First-principles data

wurtzite GaN (P63mc), Mo on Ga's site, charge +2, spin 1/2, about Cs symmetry, nucleus: N with 1 Mo at 1.91 Å and 3 Ga at 2.01 to 2.05 Å, 1.91 Å from the atom with the most spin, mean of 2 alike; r2SCAN on HSE06 geometries; ¹⁴N NQCC: 0.70 MHz; net spin within the atom's Voronoi cell: 0.032 electrons
wurtzite AlN (P63mc), Na on Al's site, charge -1, spin 1/2, about Cs symmetry, nucleus: N with 3 Al at 1.88 to 1.91 Å and 1 Na at 2.22 Å, with the most spin; r2SCAN on HSE06 geometries; ¹⁴N NQCC: 4.73 MHz; net spin within the atom's Voronoi cell: 0.696 electrons
h-boron nitride, C(B)–C(N) pair, at the measured lattice, charge -1, spin 1/2, about C2v symmetry, nucleus: N with 1 C at 1.42 Å and 2 B at 1.44 to 1.46 Å, 1.42 Å from the atom with the most spin, mean of 2 alike; r2SCAN on HSE06 geometries; ¹⁴N NQCC: 1.84 MHz; net spin within the atom's Voronoi cell: 0.005 electrons
beta-trisilicon tetranitride, point defect Nb(Si), charge 0, spin 1/2, about Cs symmetry, nucleus: N with 2 Si at 1.69 to 1.70 Å and 1 Nb at 1.95 Å, 1.95 Å from the atom with the most spin; r2SCAN on HSE06 geometries; ¹⁴N NQCC: 0.96 MHz; net spin within the atom's Voronoi cell: 0.030 electrons
indium monophosphide, N(P)–V(In) pair, charge -2, spin 1/2, about Cs symmetry, nucleus: N with 3 In at 2.11 to 2.12 Å, part of the defect, 4.65 Å from the atom with the most spin; r2SCAN on HSE06 geometries; ¹⁴N NQCC: -3.45 MHz; net spin within the atom's Voronoi cell: 0.009 electrons
Si2N2O (Cmc21), B on Si's site next to O on N's site, charge +1, spin 1/2, about C1 symmetry, nucleus: N with 1 B at 1.55 Å and 2 Si at 1.82 to 1.84 Å, with the most spin; r2SCAN on HSE06 geometries; ¹⁴N NQCC: 2.64 MHz; net spin within the atom's Voronoi cell: 0.672 electrons
baddeleyite (zirconium oxide), N(O)–Y(Zr) pair, charge +1, spin 1/2, on the O site with 3 Zr at a mean 2.09 Å, about C1 symmetry, nucleus: N with 1 O at 1.38 Å, 2 Zr at 2.17 to 2.28 Å and 1 Y at 3.02 Å, part of the defect and with the most spin; r2SCAN on HSE06 geometries; ¹⁴N NQCC: -6.80 MHz; net spin within the atom's Voronoi cell: 0.760 electrons
monoclinic HfO2 (P21/c), N on O's site next to S on O's site, charge 0, spin 1/2, on the O site with 4 Hf at a mean 2.20 Å and the O site with 3 Hf at a mean 2.08 Å, about C1 symmetry, nucleus: N with 4 Hf at 2.14 to 2.33 Å, part of the defect and with the most spin; r2SCAN on HSE06 geometries (remark: this charge is never the stable one); ¹⁴N NQCC: 3.59 MHz; net spin within the atom's Voronoi cell: 0.435 electrons
α-Al2O3 (R-3c), N on O's site next to Zr on Al's site, charge +1, spin 1/2, about C1 symmetry, nucleus: N with 3 Al at 1.91 to 2.05 Å and 1 Zr at 2.18 Å, part of the defect and with the most spin; r2SCAN on HSE06 geometries; ¹⁴N NQCC: 5.80 MHz; net spin within the atom's Voronoi cell: 0.797 electrons